First-principles data

transition-state theory on HSE06-D3(BJ)//r2SCAN+rVV10 gives the reaction C5H13O3Si* + H2 → C5H14O3Si + H* at a full inhibitor layer of trimethoxy(propyl)silane (bound by Si(nPr)(OMe)3 + H* → SiC5H13O2* + CH4O; 2.0 per nm²) on a-TiO<sub>2</sub> with a surface OH coverage of 4.1 per nm² (A = 1.46 nm², P = 10 Pa) (remark: r2SCAN+rVV10 missed its lab check on layers' densities and losses; one patch of a glass that a learned potential made; the loss may only thin the layer; with estimated vibrations) a log10 of the net rate per site in s⁻¹ at 150 °C, ignoring competing reactions of -20.6, a log10 of the net rate per site in s⁻¹ at 250 °C, ignoring competing reactions of -15.4, a log10 of the net rate per site in s⁻¹ at 350 °C, ignoring competing reactions of -12.5 and a log10 of the net rate per site in s⁻¹ at 450 °C, ignoring competing reactions of -10.4.

r2SCAN predicts that GaAs (F-43m) with a substitutional germanium concentration of 1.4×10²¹ cm⁻³ (6.25% of the gallium sublattice) (neutral dopants on a regular lattice, r2SCAN cell of the dopant-free crystal, SOC off) (remark: not checked against measurements) has a number of free electrons per dopant atom of 1.

a collision-limit estimate on PBE0-D3(BJ) gives the gas-phase reaction W(tBu)F5 → WF5 + tBu (remark: not checked against measurements) a log10 of an upper bound on the high-pressure rate constant in s⁻¹ at 200 °C of 3.5, a log10 of an upper bound on the high-pressure rate constant in s⁻¹ at 300 °C of 6.5 and a log10 of an upper bound on the high-pressure rate constant in s⁻¹ at 400 °C of 8.6.

HSE06 on r2SCAN geometries gives an O atom (bonded to 1 In and 2 Zn; 3.24 Å from the defect) at an O vacancy holding two H (charge 0; as two H on metals; the missing O was bonded to 3 In; nearest metals In at 2.0 Å, In at 2.3 Å, In at 2.8 Å, Zn at 3.5 Å and Zn at 3.6 Å) in amorphous InZnO_x (In/Zn = 1/5) (remark: such values missed their lab check; a learned potential made the glass) a C_Q(¹⁷O) of 3.87 MHz.

r2SCAN gives P_Ni at the Σ3 (112)[1-10] STGB in CsCl-type NiAl (on a Ni site at a distance of 2.4 Å from the grain boundary plane, 1 solute atom per 0.80 nm² of boundary) (remark: not checked against measurements) an E<sub>seg</sub> vs. substitutional solute in bulk NiAl (E<sub>seg</sub> < 0: segregation favored) of -0.02 eV.

PBE0-D3(BJ)/SMD//B3LYP-D4 with 12 explicit outer waters gives the acid dissociation [ScCl(H<sub>2</sub>O)<sub>7</sub>]²⁺ ⇌ [ScCl(OH)(H<sub>2</sub>O)<sub>4</sub>]⁺ + 2 H<sub>2</sub>O + H⁺ in water (remark: the same calculation in ωB97M-V/SMD missed its lab check; the method's mean absolute error on like measurements is 2.2 log units) a dissociation constant (pKa, 25 °C) of -4.3.

rev-vdW-DF2 predicts that cyclo[CH<sub>2</sub>CH<sub>2</sub>CH<sub>2</sub>CHCH]* → cyclo[CH<sub>2</sub>CH<sub>2</sub>CHCHCH]* + H* on Si-terminated RhSi(011) (MnP type, b < a < c) (remark: not checked against measurements) has a reaction energy at infinite separation of the adsorbed species of -0.02 eV.

r2SCAN+rVV10//rev-vdW-DF2 predicts that splitting of CH<sub>3</sub>CH(CH<sub>3</sub>)NCCHNC(CH<sub>3</sub>)CH<sub>3</sub>* into CH<sub>3</sub>CH(CH<sub>3</sub>)NCCHN* + CH<sub>3</sub>CCH<sub>3</sub>* on the mixed cobalt/silicon-terminated CoSi(100) surface (remark: not checked against measurements; the slab's lower magnetic state isn't used) has a reaction energy at infinite separation of the adsorbed species of -0.01 eV.

PBE0-D3(BJ)//ωB97X-D3(BJ) predicts that gaseous HfCl(OH) (name: chloro(hydroxo)hafnium) (remark: not checked against measurements; the spin-orbit correction may lower a closed shell slightly too much) has a vertical IP of 7.45 eV, an IE_ad of 6.84 eV, a vertical electron affinity of 0.76 eV and an adiabatic EA of 0.84 eV.

optB88-vdW//r2SCAN+rVV10 gives the reaction HfCp(OMe)3 → HfC8H12O3* + H* + H* (in which further bonds part too; HfCp(OMe)3 = (cyclopentadienyl)trimethoxohafnium) on W (110), bare (supercell area of 1.13 nm²) (remark: not checked against measurements; other bonds change too) an E(adsorbed products) − E(separated reactants) of -5.14 eV.

r2SCAN on r2SCAN+rVV10 geometries gives an O atom (in CO; bonded to C, and to Ti of the surface) of reacted CoCp(CO)2 (split into C5H5Co (on Si and Ti), CO (on Ti) and CO (on Si and Ti)) on clean C54-TiSi<sub>2</sub>(001) (0.64 nm⁻² coverage) (remark: the thin slab distorts; the surface is metastable, as it has a lower form; other products may be lower) a ground-state q<sub>Bader</sub>(O) of -1.17 e, a Bader atomic charge q(O) in the core-hole final state, hole charge counted of -0.76 e and a screening electrons gained by the adsorbate with the core hole (Bader count, which overstates charge transfer) of 0.87.

r2SCAN+rVV10 gives an unsupported 5-cation-layer (111) slab cleaved from ferroelectric o-ZrO<sub>2</sub> (Pca21) (polar along c, each face carrying 3 NH<sub>3</sub> per 46 Å² surface cell) (remark: not checked against measurements) an average net cation charge from Bader analysis in cation layer 1, counted from the face with positive bound charge of 2.65 e, an average net cation charge from Bader analysis in cation layer 2, counted from the face with positive bound charge of 2.68 e, an average net cation charge from Bader analysis in cation layer 3, counted from the face with positive bound charge of 2.68 e, an average net cation charge from Bader analysis in cation layer 4, counted from the face with positive bound charge of 2.68 e and an average net cation charge from Bader analysis in cation layer 5, counted from the face with positive bound charge of 2.66 e.